DFT results

## sinoite (disilicon dinitride oxide), N-on-O antisite defect adjacent to substitutional B on the Si site, charge +1, spin 1/2, about C1 symmetry, nucleus: Si with 4 N at 1.66 to 1.77 Å, 1.75 Å from the atom with the most spin
DD-PBE0 on HSE06 geometries results
Voronoi spin population of the atom: 0.003 electrons

## 4H-carborundum in P63mc, hexagonal, Mo interstitial, 4H polytype, charge +1, spin 1/2, about C3v symmetry, nucleus: C with 4 Si at 1.83 to 2.06 Å and 1 Mo at 2.19 Å, 2.19 Å from the atom with the most spin, mean of 3 alike
r²SCAN on HSE06 geometries results
Voronoi spin population of the atom: 0.065 electrons

## m-hafnium(IV) oxide, substitutional Nb on the Hf site adjacent to substitutional F on the O site, charge -1, spin 1/2, on the O site with 3 Hf at a mean 2.08 Å, about C1 symmetry, nucleus: Hf with 7 O at 2.05 to 2.26 Å, 5.69 Å from the atom with the most spin
PBEsol on HSE06 geometries results
remark: this charge is never the stable one
Voronoi spin population of the atom: -0.004 electrons

## α-aluminum(III) oxide in R-3c, rhombohedral, substitutional Zn on the Al site adjacent to substitutional Zn on the Al site, charge 0, spin 1, about Ci symmetry, nucleus: Zn with 6 O at 1.91 to 2.16 Å, part of the defect, 1.98 Å from the atom with the most spin, mean of 2 alike
DD-PBE0 on HSE06 geometries results
remark: HSE06, which gave the structure, may spread the hole too far
Voronoi spin population of the atom: 0.050 electrons

## β-trisilicon tetranitride, substitutional Ti on the Si site adjacent to a Si-on-N antisite defect, charge +3, spin 1, on the N site with 3 Si at a mean 1.74 Å, about Cs symmetry, nucleus: Si with 4 N at 1.70 to 1.76 Å, 2.8 Å from the atom with the most spin
DD-PBE0 on HSE06 geometries results
Voronoi spin population of the atom: 0.009 electrons

## hexagonal La2O3 in P-3m1, F on O's site next to a vacancy of La, charge -3, spin 1/2, on the O site with 4 La at a mean 2.39 Å, about Cs symmetry, nucleus: La with 6 O at 2.38 to 2.73 Å and 1 F at 2.48 Å, with the most spin, mean of 2 alike
PBEsol on HSE06 geometries results
Voronoi spin population of the atom: 0.077 electrons

## hafnium zirconate in Pc, monoclinic, substitutional N on the O site adjacent to substitutional F on the O site, polar orthorhombic phase, Hf and Zr in alternate (001) planes, charge +1, spin 1/2, on the O site with 1 Hf and 2 Zr at a mean 2.11 Å and the O site with 2 Hf and 1 Zr at a mean 2.11 Å, about C1 symmetry, nucleus: Hf with 1 N at 2.11 Å and 6 O at 2.12 to 2.23 Å, 2.11 Å from the atom with the most spin
HSE06 hybrid DFT results
remark: this charge is never the stable one
Voronoi spin population of the atom: -0.003 electrons
atomic s spin population ρ_s (PAW sphere): -0.001 electrons
site-projected net spin of p character (PAW sphere): -0.001 electrons
atomic d spin population ρ_d (PAW sphere): -0.005 electrons

## elemental silicon, Co interstitial adjacent to a Ga substitutional, charge 0, spin 1, about C3v symmetry, nucleus: Si with 4 Si at 2.35 to 2.36 Å, 4.52 Å from the atom with the most spin, mean of 3 alike
r²SCAN on HSE06 geometries results
Voronoi spin population of the atom: 0.007 electrons

## cassiterite (tin(IV) oxide), substitutional Y on the Sn site, charge +1, spin 1, about C2v symmetry, nucleus: Y with 6 O at 2.12 to 2.40 Å, part of the defect, 2.4 Å from the atom with the most spin
PBEsol on HSE06 geometries results
remark: not a gapped ground state in this method
Voronoi spin population of the atom: -0.010 electrons

## cubic Y2O3 in Ia-3, Zr on Y's site next to interstitial H, charge -1, spin 1/2, on the Y site with 6 O at a mean 2.28 Å, about C1 symmetry, nucleus: Zr with 6 O at 2.15 to 2.26 Å, part of the defect and with the most spin
PBEsol on HSE06 geometries results
Voronoi spin population of the atom: 0.361 electrons

## cubic carbon in Fd-3m, cubic, Sn substitutional adjacent to a Mg substitutional, charge +2, spin 1, about C3v symmetry, nucleus: Sn with 6 C at 2.01 to 2.29 Å and 1 Mg at 2.25 Å, part of the defect, 2.01 Å from the atom with the most spin
DD-PBE0 on HSE06 geometries results
remark: probably depends on the cell's size
Voronoi spin population of the atom: 0.018 electrons

## m-zirconium(IV) oxide, substitutional F on the O site adjacent to substitutional Ca on the Zr site, charge 0, spin 1/2, on the O site with 3 Zr at a mean 2.09 Å, about C1 symmetry, nucleus: Ca with 1 F at 2.23 Å and 6 O at 2.26 to 2.40 Å, part of the defect, 2.36 Å from the atom with the most spin
HSE06 hybrid DFT results
remark: this charge is never the stable one
Voronoi spin population of the atom: 0.015 electrons
atomic s spin population ρ_s (PAW sphere): 0.004 electrons
site-projected net spin of p character (PAW sphere): 0.004 electrons
atomic d spin population ρ_d (PAW sphere): 0.006 electrons